Simulation summary

- hcp silver: PBEsol average DOS within approximately ±0.2 eV of the Fermi level 0.291 states/eV per atom, mean magnitude of the group velocity on the Fermi surface 12.81 10⁵ m/s
- Au1 Ga1 O2 [P4/mmm, #123]: vdW-DF2 (remark: doubtful: the average over energy may be far from the value at the Fermi level itself, and can even change the other way) average DOS within approximately ±0.2 eV of the Fermi level 0.496 states/eV per atom
- Ag1 As1 Cl1 P1 [Pm, #6], at a pressure of 1.5 GPa: PBEsol+D3(BJ) (remark: doubtful) average DOS within approximately ±0.2 eV of the Fermi level 0.250 states/eV per atom
- C1 Ge3 Si3 Sn1 [Pmm2, #25], ε_biax = -1.2% in the (001) plane: PBEsol average DOS within approximately ±0.2 eV of the Fermi level 0.198 states/eV per atom, E_strained − E_unstrained 2.654 meV atom⁻¹, mean biaxial stress (tension positive) -1.780 GPa
- Co1 Rh1 [P3m1, #156]: PBEsol average DOS within approximately ±0.2 eV of the Fermi level 1.333 states/eV per atom, DOS spin polarization near E_F -15.02 %, highest spin magnetic moment among all atomic sites 1.781 μB
- β-Hg [I4/mmm]: PBEsol average DOS within approximately ±0.2 eV of the Fermi level 0.244 states/eV per atom, mean magnitude of the group velocity on the Fermi surface 11.66 10⁵ m/s, single-crystal elastic constant C11 37.48 GPa, single-crystal elastic constant C12 36.47 GPa, single-crystal elastic constant C13 32.87 GPa, single-crystal elastic constant C33 32.06 GPa
- rock-salt ZrN [Fm-3m], +1.5% biaxial strain in the (001) plane: AM05 average DOS within approximately ±0.2 eV of the Fermi level 0.332 states/eV per atom, mean magnitude of the group velocity on the Fermi surface 10.11 10⁵ m/s, E_strained − E_unstrained 9.649 meV atom⁻¹, mean biaxial stress (tension positive) 8.834 GPa
- Cu3Au-type PtCu3, fixed PtNi3 cell: WC average DOS within approximately ±0.2 eV of the Fermi level 0.443 states/eV per atom
- Mo1 Se3 Ta1 Te1 [P3m1, #156], ε_[1-100] = -1%, uniaxial: rev-vdW-DF2 average DOS within approximately ±0.2 eV of the Fermi level 0.618 states/eV per atom, E_strained − E_unstrained 0.978 meV atom⁻¹, uniaxial stress (+ tensile, − compressive) -1.159 GPa
- AlAg [Pm-3m]: PBEsol average DOS within approximately ±0.2 eV of the Fermi level 0.454 states/eV per atom, mean magnitude of the group velocity on the Fermi surface 8.458 10⁵ m/s
- ordered Ta1.5Nb1.5Pb [R32, #155], ε_biax = -1.2% in the (0001) plane: PBEsol average DOS within approximately ±0.2 eV of the Fermi level 1.277 states/eV per atom
- C1 Si3 [P-4m2, #115]: PBE average DOS within approximately ±0.2 eV of the Fermi level 0.135 states/eV per atom